First-principles data

Crystal, Symmetry, Method, Result
AuRbSe, Cmcm, r2SCAN+rVV10, elastic constant (C44) 14.6 GPa; elastic constant (C55) 4.0 GPa; elastic constant (C66) 2.2 GPa
Sn₂Au₂Mg₂La, R3̄m, r2SCAN meta-GGA, unscreened plasma energy of free electrons 4.26 eV; lowest plasmon 12.86 eV; sunlight absorbed by an opaque piece 48 %; daylight through a 10 nm film 20 %; width of hyperbolic range 0.00 eV; mean interband ε2 from 800 to 2500 nm 14
FeMnSc₂Ge₂C, Cm, r2SCAN meta-GGA, field gradient Vzz (C) -2.15 ×10²¹ V/m²; field gradient's asymmetry (C) 0.40
CdTlNa₂F₈, Pmmm, r2SCAN meta-GGA, mean Bader charge (Na) 0.91 e; mean Bader charge (Tl) 1.98 e; mean Bader charge (Cd) 1.60 e; mean Bader charge (F) -0.68 e
Zn₃Pt₂Ca₃, Pnma, r2SCAN meta-GGA, states at the Fermi level 0.39 per eV per atom
AuCuSrGe₂, I4̄m2, r2SCAN meta-GGA, wavelength (dip in reflectance) 660 nm; reflectance (dip in reflectance) 33 %
TiV₃P₆O₂₄, R3, r2SCAN+U, mean Bader charge (Ti) 2.53 e; mean Bader charge (V) 2.47 e; mean Bader charge (P) 3.92 e; mean Bader charge (O) -1.39 e
GaSr₂NaP₃, C2/m, r2SCAN shifted to the HSE06 gap, refractive index at 589 nm (along b) 3.11; refractive index at 589 nm (at 20° from c) 3.11; refractive index at 589 nm (at 37° from a) 3.45
AlNaOS, Pmc2₁, r2SCAN meta-GGA, hole mass (along a) 1.6 m_e; hole mass (along c) 1.9 m_e; hole mass (along b) 2.0 m_e
BaB₂Se₄, Cc, r2SCAN+rVV10, field gradient Vzz (Ba) -6.39 ×10²¹ V/m²; field gradient's asymmetry (Ba) 0.29; quadrupole coupling size (Ba) 36.5 MHz; highest NQR line (Ba) 18.5 MHz
SrCuF6, P-1, r2SCAN meta-GGA, hole mass (at 12° from [111]) 4.0 m_e; hole mass (at 14° from [1−10]) 12 m_e
AmRe3O12, P63/m, r2SCAN meta-GGA, formation energy -2.05 eV/atom
Li₂Mn₅P₄O₁₆, P1̄, r2SCAN+U, nearest neighbours (P–O) 1.51 Å; nearest neighbours (Li–O) 1.98 Å; nearest neighbours (Mn–O) 1.98 Å
YCsSe₄, P4/nbm, r2SCAN+rVV10, electron mass (in the ab plane) 0.36 m_e; electron mass (along c) 2.7 m_e
MnLi₂SiS₄, I4̄, r2SCAN meta-GGA, volume 20.0 Å³/atom
W2C, Pnnm, r2SCAN meta-GGA, permittivity at 633 nm (ε1) -4.8; permittivity at 633 nm (ε2) 21
U₃PaRb₃Se₈, R3̄m, r2SCAN+rVV10, magnetisation 0.23 T
CeLaBr₆, Amm2, r2SCAN+rVV10, formation energy -2.23 eV/atom
Ga₃ZnNi₂La₂, Cmmm, r2SCAN meta-GGA, width of hyperbolic range 0.00 eV; mean interband ε2 from 800 to 2500 nm 31
Pd₂LaBa, P2₁/m, r2SCAN meta-GGA, reflectance (450 nm) 41 %; reflectance (550 nm) 45 %; reflectance (633 nm) 48 %; reflectance (650 nm) 48 %
Np₂O₂Cl₅, C2/m, r2SCAN+U, volume 26.6 Å³/atom
Ca₁₂P₆N, R3̄, r2SCAN+rVV10, "electrons per atom (filled shells, P 3p) 4.9; band centre from the Fermi level (filled shells, P 3p) -2.93 eV; electrons per atom (filled shells, N 2p) 4.9; band centre from the Fermi level (filled shells, N 2p) -3.06 eV"
Hg2USe2, C2/m, r2SCAN+rVV10, states at the Fermi level 0.41 per eV per atom
InRh₂Ca₂, Immm, r2SCAN meta-GGA, mean Bader charge (Ca) 1.34 e; mean Bader charge (Rh) -1.31 e; mean Bader charge (In) -0.05 e